Calculated properties

- AgPAsN (C2), C2 order with 50% unlike pairs: rMS-RPBEl (remark: doubtful: it includes the strain energy of another functional's geometry) energy relative to the I212121 ordering 88.75 meV/atom
- CuAlSSe (Pc), P1 order with 50% unlike pairs: PBEsol (remark: doubtful: it relaxed to a cell whose proportions differ from the given one's by over 8%) energy relative to the I212121 ordering -1.686 meV/atom, directionally averaged hole effective mass (harmonic mean) 0.505 m_e
- MgSiAsP (P1), P1 order with 58% unlike pairs: ωB97X (remark: doubtful: it includes the strain energy of another functional's geometry) energy relative to the I212121 ordering -0.513 meV/atom
- CdGePSb (Pc), P1 order with 50% unlike pairs: PBE0 (remark: doubtful: it includes the strain energy of another functional's geometry) energy relative to the I212121 ordering 13.91 meV/atom
- CuAlSTe (Ama2): HSE06 energy relative to the I212121 ordering 46.32 meV/atom
- CdSnAsP (P1): PBEsol energy relative to the I212121 ordering 2.719 meV/atom
- AgGaSO (P1), P1 order with 60% unlike pairs: HSE06 (remark: doubtful: it includes the strain energy of another functional's geometry) energy relative to the I212121 ordering 1.653 meV/atom
- KAlSeTe (Cc): LAK (remark: doubtful: it includes the strain energy of another functional's geometry) energy relative to the I212121 ordering -14.84 meV/atom
- TiSSe (Pc): LAK (remark: doubtful: it includes the strain energy of another functional's geometry) energy relative to the I212121 ordering 1.295 meV/atom